Calculated properties

According to DD-RSH-CAM, Ir incorporated on the Cd sublattice (IrCd) in greenockite (CdS) has a lowest stable charge of 0.00 e.
At the DFT (r2SCAN) level, a Ga atom (bonded to 4 O; 3.41 Å from the defect) at interstitial H (charge +1; as a hydroxyl; nearest metals Ga at 2.3 Å, Ga at 2.6 Å, In at 2.7 Å, Zn at 3.0 Å and Ga at 3.2 Å) in amorphous InGaZnO_x (In/Ga/Zn molar ratio 1/4/1) (remark: not checked against measurements; a learned potential made the glass; without the cell's charged background, about 0.2 eV higher per unit of positive charge; with the core hole its sign may differ) shows an initial-state Ga 1s binding-energy shift (relative to its element's mean in the defect-free film) of 0.07 eV and an initial-state Ga 1s binding-energy shift (relative to the same atom without the defect) of 0.10 eV.
According to LAK on r2SCAN geometries, an O atom (bonded to 1 In, 1 Ga and 1 Zn at 1.85 to 2.14 Å) in amorphous InGaZnO_x (In/Ga/Zn molar ratio 5/1/6) (undefected host, quenched structure no. 7) (remark: such values missed their lab check; a learned potential made the glass) has a quadrupole coupling C_Q of ¹⁷O of 4.05 MHz.
According to DFT (r2SCAN), a vacancy of Sn next to interstitial H in alpha-SnO (space group P4/nmm) (charge -1, C1 but nearly Cs symmetry, local vibrational mode: the 2nd highest of 3, a bend or wag of H across its bond to O) has a share of the mode's kinetic energy (on the defect's H) of 0.90, a share of the mode's kinetic energy (on an O 0.97 Å from the defect's H) of 0.09 and an angle of the motion from the c axis (for the defect's H) of 26 degrees.
At the hybrid DFT (HSE06) level, the F–In complex (FO–InHf) in monoclinic HfO2 (oxygen site having 3 hafnium neighbours, mean distance 2.08 Å, excess of spin-up over spin-down worth 1 μB at charge -1 and 0 μB at charge -2) (remark: one charge is never the lowest (negative U); it has rearranged away from the named sites) shows a mass-weighted displacement ΔQ between the charge states (-1/-2) of 13.03 amu^½ Å and a largest displacement of an atom between the charge states (-1/-2) of 1.72 Å.
At the DD-r2SCAN level, As on B's site in cubic BAs (space group F-43m) (net spin 1 μB at charge +1 and 0 μB at charge 0) shows a mass-weighted displacement ΔQ between the charge states (+1/0) of 0.68 amu^½ Å and a largest displacement of an atom between the charge states (+1/0) of 0.04 Å.
According to ωB97X-D3(BJ), the BCl(OCH3)2 + CH3OH → B(OCH3)3 + HCl TS (protolysis, gas phase) (reaction path with spin multiplicity 1) has a B-Cl distance (breaking bond) of 2.38 Å, a B-Cl Mayer bond order (breaking bond) of 0.51, a H-O distance (breaking bond) of 1.05 Å, a H-O Mayer bond order (breaking bond) of 0.69, a B-O distance (forming bond) of 1.54 Å and a B-O Mayer bond order (forming bond) of 0.81.
At the rev-vdW-DF2//r2SCAN+rVV10 level, the reaction O-H* + O-VOCl2* → (O)2VOCl* + HCl (later ligand exchange; following O-H* + VOCl3 → O-VOCl2* + HCl; the grafted V is bonded to one O of the surface) on amorphous SiO2 surface bearing 4.1 OH groups per nm² (1.45 nm² surface cell) (remark: r2SCAN+rVV10 missed its lab check on barriers; one patch of a glass that a learned potential made) shows an activation barrier (from the start of the path) of 0.66 eV, a reverse barrier (from the adsorbed products) of 0.24 eV and an overall barrier (largest rise from any state to a later one, desorption included) of 0.66 eV.
At the transition-state theory on HSE06-D3(BJ)//r2SCAN+rVV10 level, the reaction O-SiH2(NHtBu)* + H2O → O-SiH2(OH)* + tBuNH2 (co-reactant's ligand exchange; following O-H* + SiH2(NHtBu)2 → O-SiH2(NHtBu)* + tBuNH2; the grafted Si is bonded to one O of the surface) on hydroxylated α-Al2O3(0001) surface with 15.3 nm⁻² of bridging OH (1.37 nm² supercell) (remark: r2SCAN+rVV10 missed its lab check on barriers) shows a log10 of the rate constant of crossing the barrier in s⁻¹ (from the adsorbed state, 300 °C) of 2.3 and a log10 of the rate constant of crossing the barrier in s⁻¹ (from the adsorbed state, 400 °C) of 3.7.
At the PBE0-D3(BJ) on r2SCAN+rVV10 geometries level, the reaction Al-O + HCl → Al-Cl + H-O of one molecule with one Al-O bond in a-LaAlO3 (mean value for 3 representative bonds) (remark: the same calculation in r2SCAN+rVV10 missed its lab check on reaction energies; a learned potential made the glass; the search is unsure in glasses with a metal; many such bonds gave no path; at some sites the attacked bond doesn't fully break; at some sites it includes a lasting rearrangement of the glass) shows a reaction energy (from the free gas and the empty glass, negative if favourable) of 0.63 eV.
According to HISS, a V_O–N complex near the a-Al2O3/1L-MoS2 interface (distance from interface 1 into the amorphous Al2O3: 1.5 Å) (remark: one site in one model; includes a wider rearrangement of the stack; a lower structure may be missing; not checked against measurements) has a binding energy (positive if bound) relative to a free N atom (Fermi level at mid-gap of monolayer MoS2) of 1.73 eV and a binding energy (positive if bound) relative to a free N atom (Fermi level at the CBM of monolayer MoS2) of 3.87 eV.
According to optB88-vdW//rev-vdW-DF2, the decomposition of adsorbed N(CH3)2 to adsorbed CH3NCH2 and adsorbed H on silicon-terminated NbSi2(10-12) with 13.7 preadsorbed silicon atoms per square nanometer (surface cell area 1.53 nm²) (remark: the same calculation in rev-vdW-DF2 missed its lab check on clean surfaces' barriers; the surface itself rearranges; the layer rearranges into a higher form than its reference, and a lower one may exist; the layer has a lower arrangement that the search missed) has an activation barrier from the adsorbed reactant of 1.16 eV.
According to hybrid DFT (HSE06), the Si–vacancy complex (SiAs–VAs) in AsGa (charge +1, spin 1/2, about Cs symmetry, nucleus: Ga with 4 As at 2.45 to 2.47 Å, 4.02 Å from the atom with the most spin, mean of 2 alike) (remark: this charge is never the stable one; the isotropic part lacks core polarization) has an isotropic ⁶⁹Ga hyperfine coupling a of 53.5 MHz and an axial ⁶⁹Ga hyperfine coupling b (A∥ = a + 2b) of 4.18 MHz.
According to hybrid DFT (HSE06), a regular Si-N bond near the interface of Si3N4 on the polar faces of Al0.25Ga0.75N (1.1 Å into the amorphous Si3N4 from interface 2, the N face, (000-1), of Al0.25Ga0.75N against Si3N4, total charge 0, reaction: Si-N + HF → Si-F + H-N) (remark: one path at one site in one model; the bonds that change differ from those named; may include a change elsewhere in the stack; not checked against measurements) has a forward barrier of 3.08 eV, a reverse barrier of 3.50 eV and a reaction energy (final less initial state) of -0.42 eV.
According to r2SCAN+rVV10, the reaction YH2* + F* + SiH4(g) → YH3* + SiH3F(g) at a top Y atom (originally bonded to 3 O and 3 F) on fluorinated bixbyite Y2O3(111), with 3.1 F per nm² (1.94 nm² cell) (remark: not checked against measurements) has a reaction energy of the ligand's uptake of 1.32 eV.
According to ωB97M-V//ωB97X-D3(BJ), the gas-phase silylation MoO2I2 + SiHCl3 → MoO2(SiCl3)I + HI (remark: not checked against measurements) has an activation enthalpy at 298 K (from separated reactants, singlet path) of 166.7 kJ/mol.
At the rev-vdW-DF2 level, the band of the bend of GeH bonded to B and two Ge (mixed with the rock of BH2 bonded to two Ge; the higher in wavenumber of 2 such; one mode per cell) at the reacting site after the step BH3(g) → BH2* + H* (at the two atoms of one dimer (bare Ge and bare Ge)) on clean 2×1-reconstructed Ge(001) surface (cell area 2.6 nm²) (remark: not checked against measurements; other bonds also changed, which the equation doesn't show; the product may have lower forms) shows an infrared intensity (per cell, field normal to the surface) of 0.0 km/mol.
At the rev-vdW-DF2 level, the band of the antisymmetric C-H stretch of CH3 bonded to three Mo (one mode per cell) at the reacting site after the step AlMe2(OiPr) → AlMe(OiPr)* + Me* on bare molybdenum (110) substrate (cell area 1.1 nm²) (remark: such values missed their lab check in r2SCAN+rVV10; the product may have lower forms) shows a harmonic wavenumber of 2673 cm-1.
According to PBEsol ΔSCF on r2SCAN+rVV10 geometries, an O atom (in CO; bonded to C) of reacted Mo(CO)6 (split into C5MoO5 (on Cu) and CO (on Cu)) on bare Cu(100) slab (areal coverage of 0.99 per square nanometer) (remark: not checked against measurements; other products may be lower) has a core-level O 1s binding-energy shift (relative to O bonded to C in gaseous hexacarbonylmolybdenum, after adding the adsorbate-free surface's work function) of -4.25 eV.
According to DFT (r2SCAN), C-doped GaAlAs2 (P-4m2, 3.12% of As sites substituted, 6.8×10²⁰ cm⁻³) (ordered alloy phase, periodic dopants in the neutral charge state, undoped r2SCAN lattice vectors, spin-orbit effects omitted) (remark: not checked against measurements) has a Fermi level below the valence band edge of 0.176 eV and a Fermi level below the conduction band edge of 1.593 eV.
At the r2SCAN-D4/SMD//B3LYP-D4 with 12 explicit outer waters level, the equilibrium [Fe(H2O)6]²⁺ + C10H12N2O8⁴⁻ ⇌ [Fe(C10H12N2O8)]²⁻ + 6 H2O in aqueous solution (ligand, in any protonation state: ethylenediaminetetraacetate) (remark: the same calculation in ωB97M-V/SMD missed its lab check; the method's mean absolute error on like measurements is 2.9 log units) shows a log10 of the binding constant at 25 °C of 33.1.
At the LAK with a full core hole on r2SCAN geometries level, an O atom (neighbours Ga at 1.86 Å (which has 5 O), In at 2.13 Å (5 O), In at 2.17 Å (6 O)) in amorphous In-Ga-Zn oxide (In:Ga:Zn = 2:1:2) (defect-free, quenched sample 5, 1 eV broadening, energy scale calibrated to ZnO's measured peak) (remark: not checked against measurements; a learned potential made the glass) shows a peak cross-section of the O K-edge absorption (1st of 2 peaks) of 0.92 Mb and a peak cross-section of the O K-edge absorption (2nd of 2 peaks) of 0.69 Mb.
According to r2SCAN-D4/SMD//B3LYP-D4 with 12 explicit outer waters, the [TiF3(H2O)3]⁺(aq)/[TiF3(H2O)3](aq) half-cell (remark: the method's mean absolute error on like measurements is 0.30 V) has a standard reduction potential vs SHE of -0.43 V.
According to r2SCAN with half a core hole, an O atom (neighbours Ga at 1.83 Å (which has 4 O), Ga at 1.92 Å (5 O), Zn at 1.93 Å (5 O)) in Ga-Zn-O in the amorphous phase (Ga:Zn at. ratio 1:1) (pristine, quenched model 1, 1 eV broadening, energies calibrated against the measured ZnO peak) (remark: not checked against measurements; a learned potential made the glass) has a peak cross-section of the O K-edge absorption (1st of 4 peaks) of 1.17 Mb, a peak cross-section of the O K-edge absorption (2nd of 4 peaks) of 1.03 Mb, a peak cross-section of the O K-edge absorption (3rd of 4 peaks) of 0.85 Mb and a peak cross-section of the O K-edge absorption (4th of 4 peaks) of 0.56 Mb.
At the harmonic transition-state theory on r2SCAN+rVV10//rev-vdW-DF2 level, TaBr(ads) → Ta(ads) + Br(ads) on Al3Ta(110) (Al termination) with 17.9 Ta nm⁻² preadsorbed (surface cell area 1.4 nm²) (remark: the same calculation in rev-vdW-DF2 missed its lab check on clean surfaces' barriers) shows a log10 of the forward rate constant in s⁻¹ (200 °C) of 11.1, a log10 of the forward rate constant in s⁻¹ (300 °C) of 11.2, a log10 of the forward rate constant in s⁻¹ (400 °C) of 11.4 and a log10 of the backward rate constant in s⁻¹ (300 °C, per site at unit coverages) of 9.4.
At the PBEsol on HSE06 geometries level, the vacancy–vacancy complex (VO–VSi) in O4SiZr (space group I4_1/amd) (charge -1, spin 1/2, about C1 symmetry, nucleus: Zr with 8 O at 2.00 to 2.40 Å, 2.15 Å from the atom with the most spin) (remark: this charge is never the stable one; the isotropic part lacks core polarization) shows an axial ⁹¹Zr hyperfine coupling b (A∥ = a + 2b) of -2.11 MHz.
At the r2SCAN-D4//ωB97X-D3(BJ) level, the gas-phase dissociation Co(CF3)(CO)4 → Co(CF3)(CO)3 + CO (remark: not checked against measurements; a ground state's spin is unsure) shows a bond dissociation energy at 0 K of 1.67 eV.
At the optB88-vdW//rev-vdW-DF2 level, the reaction Rh(EtCp)(cod)* → Rh(cyclo[C(CHCH3)CHCHCHCH])(cod)* + H* on Rh(111) precovered with 10.2 H per nm² (1.57 nm² cell, cod: 1,5-cyclooctadiene) (remark: the same calculation in rev-vdW-DF2 missed its lab check on clean surfaces' barriers) shows an activation barrier from the adsorbed reactant of 0.56 eV and an energy of the transition state less that on the clean surface, both relative to the gas of 0.21 eV.
At the r2SCAN-D4/SMD//B3LYP-D4 level, the aqueous cleavage of the Si-C bond of Si(OH)2-CH2 in the ring Si(OH)2CH2(SiH2CH2) (a cluster model of SiC or SiCO) by acid hydrolysis with H3O⁺ (reactants plus 3 explicit H2O, etchant conc. 1 M, direct non-adduct route) (remark: this method missed its lab check; probably too high, as the hydronium must stay beside the bond) shows a Gibbs energy barrier at 25 °C (largest rise from the reactants or any minimum reached first) of 98.1 kJ/mol and a log10 of the Eyring rate per bond in s⁻¹ (25 °C, 1 mol/L of etchant) of -4.4.
At the DFT (r2SCAN) level, an O atom (neighbours Zn at 1.90 Å (which has 4 O), Zn at 1.96 Å (4 O), Zn at 1.96 Å (4 O); 5.65 Å from the defect) at an O vacancy holding one H (charge 0; as H on metal; the missing O was bonded to 2 Ga and 1 Zn; nearest metals Zn at 1.6 Å, Ga at 2.0 Å, Ga at 2.6 Å, Ga at 3.2 Å and Zn at 3.2 Å) in Ga-Zn-O in the amorphous phase (Ga:Zn at. ratio 1:2) (remark: a learned potential made the glass; it may ionize in a larger cell; this form is never the stable one in HSE06) shows a net s spin on the atom (in its PAW sphere) of 0.005 electrons and a net p spin on the atom (in its PAW sphere) of 0.051 electrons.
According to binary-encounter-Bethe (BEB) theory on G0W0 levels//ωB97X-D3(BJ), gaseous SO2H2 (name: dihydridodioxosulfur) (remark: not checked against measurements) has a total electron-impact ionization cross section at 200 eV of 5.55 Å², a total electron-impact ionization cross section at 500 eV of 3.42 Å² and a total electron-impact ionization cross section at 1000 eV of 2.11 Å².
At the PBE0-D3(BJ) on r2SCAN+rVV10 geometries level, the reaction Ge-Ge + H2O → Ge-OH + H-Ge of one molecule with one Ge-Ge bond in amorphous GeSe (at one 2.5 Å bond picked as typical, with the attacked Ge bonded to 2 Se and 2 Ge, and the leaving Ge to 2 Se and 2 Ge at angles of 92°, 99° and 144° to the bond) (remark: not checked against measurements; a learned potential made the glass) shows an energy of the molecule beside the bond before it reacts (relative to the free gas and the empty glass) of -0.53 eV.